Formula; System; Theory; Remark; Result
gaseous Cu(OAc)⁻; doublet, rearranged, anion of: (acetato)copper; ωB97X-D3(BJ); -; "ZPE correction 1.370 eV; lowest harmonic vibrational frequency 73 1/cm; highest vibrational frequency in the harmonic approximation 3149 1/cm"
gaseous WH6⁻; doublet, anion of: tungsten hexahydride; ωB97X-D3(BJ); -; "ZPE correction 1.016 eV; lowest harmonic vibrational frequency 258 1/cm; highest vibrational frequency in the harmonic approximation 1960 1/cm"
gaseous TiCpH; name: (cyclopentadienyl)hydridotitanium; ωB97X-D3(BJ); -; ZPE correction 2.395 eV
gaseous Si(vinyl)F⁺; doublet, cation of: fluoro(vinyl)silicon; ωB97X-D3(BJ); -; "ZPE correction 1.224 eV; lowest harmonic vibrational frequency 101 1/cm; highest vibrational frequency in the harmonic approximation 3252 1/cm"
gaseous Si(NMe2)2(OMe)⁻; singlet, anion of: bis(dimethylamido)(methoxo)silicon; ωB97X-D3(BJ); -; ZPE correction 5.601 eV
gaseous InMe(NH2)2⁻; doublet, anion of: diamido(methyl)indium; ωB97X-D3(BJ); -; ZPE correction 2.259 eV
gaseous SiMe(NC4H8)⁻; doublet, anion of: methyl(pyrrolidino)silicon; ωB97X-D3(BJ); "more diffuse functions might bind the anion more; the ion is at best metastable"; ZPE correction 4.218 eV
gaseous PI3⁻; doublet, anion of: phosphorus triiodide; ωB97X-D3(BJ); -; ZPE correction 0.056 eV
gaseous SbFBr⁻; singlet, anion of: bromofluoroantimony; ωB97X-D3(BJ); a ground state's spin is unsure; ZPE correction 0.054 eV
gaseous Rh(EtCp)⁺; doublet, cation of: (ethylcyclopentadienyl)rhodium; ωB97X-D3(BJ); -; ZPE correction 3.827 eV
gaseous GeMe3(NCO); name: (isocyanato)trimethylgermane; ωB97X-D3(BJ); -; ZPE correction 3.378 eV
gaseous SiMe3(OtBu); name: (tert-butoxy)trimethylsilane; ωB97X-D3(BJ); -; ZPE correction 6.504 eV